DFT results

alpha-Al2O3 (space group R-3c), Ni on Al's site, net spin 2 μB at charge -1 and 1 μB at charge -2
functional: HISS
remark: the carrier changes its orbital on the way; such barriers missed their lab check, and real ones can be far lower
Marcus barrier for electron capture in charge state -1: 0.01 eV

ordered Hf0.5Zr0.5O2 (space group Pc), point defect O_i, total spin moment of 0 μB in the +2 charge state and 1 μB in the +1 charge state, with a metastable structure in the +1 charge state
functional: HISS
remark: a lower electronic state was found; one charge is never the lowest (negative U); the carrier changes its orbital on the way; such barriers missed their lab check, and real ones can be far lower
Marcus barrier for electron capture in charge state +2: 0.04 eV

baddeleyite-type HfO2, V_O-Y_Hf, 3-fold Hf-coordinated O site, mean distance 2.08 Å, total magnetic moment 0 μB for q = +1 and 1 μB for q = 0, metastable configuration for q = 0
functional: r²SCAN
remark: such barriers missed their lab check, and real ones can be far lower
Marcus barrier for electron capture in charge state +1: 0.01 eV

diamond (C), point defect Cl_C, total spin moment of 1 μB in the +2 charge state and 2 μB in the +1 charge state
functional: r²SCAN
remark: the spin is unsure; the carrier changes its orbital on the way; other motions may carry the capture; the carrier moves to other atoms on the way, and a lower barrier may exist; such barriers missed their lab check, and real ones can be far lower
Marcus-theory energy barrier to hole capture, initial charge +1: 0.02 eV

A-La2O3, point defect C_La, total spin moment of 0 μB in the -1 charge state and 1 μB in the -2 charge state, with a metastable structure in the -1 charge state
functional: HISS
remark: it has rearranged away from the named sites; one charge is never the lowest (negative U); the same atoms are lower as another defect; the host also self-traps holes; from an extrapolated curve; such barriers missed their lab check, and real ones can be far lower
Marcus-theory energy barrier to hole capture, initial charge -2: 2.27 eV

β-Ga2O3 (space group C2/m), H_i-S_O, O site with 3 Ga ligands, mean bond length 1.91 Å, net spin moment 0 μB when the charge is +3 and 1 μB when it is +2
functional: HISS
remark: a lower electronic state was found; one charge is never the lowest (negative U); the pair isn't bound at some charges; one vibration describes it poorly; the host also self-traps holes; from an extrapolated curve; such barriers missed their lab check, and real ones can be far lower
Marcus-theory energy barrier to hole capture, initial charge +2: 0.04 eV

4H-CSi (space group P63mc), Ti_Si-Mg_Si, kk configuration on Si sites, total magnetic moment 2 μ_B for q = 0 and 1 μ_B for q = -1
functional: DD-r²SCAN
remark: the spin is unsure; such barriers missed their lab check, and real ones can be far lower
Marcus-theory energy barrier to hole capture, initial charge -1: 0.15 eV

alpha-quartz SiO2 (space group P3221), vacancy of O next to a vacancy of O, net spin 1 μB at charge +1 and 0 μB at charge 0, in a metastable form at charge +1
functional: DD-r²SCAN
remark: one charge is never the lowest (negative U); such barriers missed their lab check, and real ones can be far lower
Marcus-theory energy barrier to hole capture, initial charge 0: 0.14 eV

bixbyite In2O3 (space group Ia-3), point defect Te_O, total spin moment of 1 μB in the +3 charge state and 0 μB in the +2 charge state, with a metastable structure in the +2 charge state
functional: DD-r²SCAN
remark: it has rearranged away from the named sites; one charge is never the lowest (negative U); such barriers missed their lab check, and real ones can be far lower
Marcus barrier for electron capture in charge state +3: 0.02 eV

zinc-blende InP (space group F-43m), point defect As_In, total spin moment of 0 μB in the +2 charge state and 1 μB in the +1 charge state
functional: HISS
remark: such barriers missed their lab check, and real ones can be far lower
Marcus barrier for electron capture in charge state +2: 0.28 eV
classical thermal barrier for hole capture from the 1D configuration-coordinate model, starting charge state +1: 0.30 eV
Marcus-theory energy barrier to hole capture, initial charge +1: 0.25 eV

zinc-blende CdTe (space group F-43m), Sb on Cd's site, net spin 0 μB at charge +1 and 1 μB at charge 0
functional: DD-r²SCAN
remark: one vibration describes it poorly; from an extrapolated curve; such barriers missed their lab check, and real ones can be far lower
Marcus barrier for electron capture in charge state +1: 0.05 eV

HfSiO4 (space group I41/amd), La on Hf's site, net spin 1 μB at charge 0 and 0 μB at charge -1
functional: HISS
remark: the carrier changes its orbital on the way; such barriers missed their lab check, and real ones can be far lower
Marcus-theory energy barrier to hole capture, initial charge -1: 0.04 eV

zinc-blende AsGa (space group F-43m), point defect Pd_Ga, total spin moment of 2 μB in the -1 charge state and 1 μB in the -2 charge state
functional: HSE06
remark: the spin is unsure; such barriers missed their lab check, and real ones can be far lower
Marcus barrier for electron capture in charge state -1: 0.02 eV
Marcus-theory energy barrier to hole capture, initial charge -2: 1.40 eV

diamond cubic Si (space group Fd-3m), Sb on Si's site next to interstitial Si, net spin 0 μB at charge +1 and 1 μB at charge 0, in a metastable form at charge +1 and 0
functional: r²SCAN
remark: such barriers missed their lab check, and real ones can be far lower
Marcus barrier for electron capture in charge state +1: 0.05 eV
Marcus-theory energy barrier to hole capture, initial charge 0: 1.26 eV

zinc-blende GaP, point defect Re_Ga, total spin moment of 1 μB in the +1 charge state and 0 μB in the 0 charge state
functional: HISS
remark: such barriers missed their lab check, and real ones can be far lower
Marcus-theory energy barrier to hole capture, initial charge 0: 0.46 eV

CaF2 (space group Fm-3m), O on F's site, net spin 0 μB at charge +1 and 1 μB at charge 0
functional: r²SCAN
remark: one vibration describes it poorly; from an extrapolated curve; such barriers missed their lab check, and real ones can be far lower
Marcus barrier for electron capture in charge state +1: 0.52 eV
Marcus-theory energy barrier to hole capture, initial charge 0: 0.61 eV

zinc-blende BN, Zn on B's site, net spin 2 μB at charge +1 and 1 μB at charge 0
functional: DD-r²SCAN
remark: such barriers missed their lab check, and real ones can be far lower
Marcus-theory energy barrier to hole capture, initial charge 0: 0.00 eV

monoclinic O2Zr (space group P21/c), point defect Tc_Zr, total spin moment of 1 μB in the -2 charge state and 2 μB in the -3 charge state
functional: HISS
remark: the spin is unsure; a lower electronic state was found; one charge is never the lowest (negative U); one vibration describes it poorly; the carrier changes its orbital on the way; the host also self-traps holes; such barriers missed their lab check, and real ones can be far lower
Marcus-theory energy barrier to hole capture, initial charge -3: 2.33 eV

rutile (O2Ti), point defect V_Ti, total spin moment of 1 μB in the -1 charge state and 0 μB in the -2 charge state, with a metastable structure in the -2 charge state
functional: HISS
remark: one charge is never the lowest (negative U); depends on the cell's size; the host also self-traps holes; such barriers missed their lab check, and real ones can be far lower
Marcus-theory energy barrier to hole capture, initial charge -2: 0.03 eV

β-N4Si3, C_Si-C_Si, total spin moment of 0 μB in the -2 charge state and 1 μB in the -3 charge state, with a metastable structure in the -2 charge state
functional: HISS
remark: it has rearranged away from the named sites; one charge is never the lowest (negative U); other motions may carry the capture; the carrier changes its orbital on the way; one vibration describes it poorly; such barriers missed their lab check, and real ones can be far lower
Marcus-theory energy barrier to hole capture, initial charge -3: 0.42 eV

wurtzite GaN (space group P63mc), In on Ga's site next to a vacancy of Ga, net spin 3 μB at charge 0 and 2 μB at charge -1
functional: HSE06
remark: the spin is unsure; the carrier changes its orbital on the way; such barriers missed their lab check, and real ones can be far lower
Marcus barrier for electron capture in charge state 0: 0.85 eV
Marcus-theory energy barrier to hole capture, initial charge -1: 0.34 eV

Cu2O (space group Pn-3m), N on O's site, net spin 1 μB at charge 0 and 0 μB at charge -1
functional: HSE06
remark: such barriers missed their lab check, and real ones can be far lower
Marcus-theory energy barrier to hole capture, initial charge -1: 1.05 eV

zinc-blende SeZn (space group F-43m), point defect Sn_Zn, total spin moment of 0 μB in the +2 charge state and 1 μB in the +1 charge state
functional: HSE06
remark: such barriers missed their lab check, and real ones can be far lower
Marcus barrier for electron capture in charge state +2: 0.22 eV
classical thermal barrier for hole capture from the 1D configuration-coordinate model, starting charge state +1: 0.32 eV
Marcus-theory energy barrier to hole capture, initial charge +1: 0.24 eV

B1 MgO, point defect O_i, total spin moment of 0 μB in the 0 charge state and 1 μB in the -1 charge state
functional: r²SCAN
remark: one charge is never the lowest (negative U); from an extrapolated curve; such barriers missed their lab check, and real ones can be far lower
Marcus barrier for electron capture in charge state 0: 0.19 eV
Marcus-theory energy barrier to hole capture, initial charge -1: 0.13 eV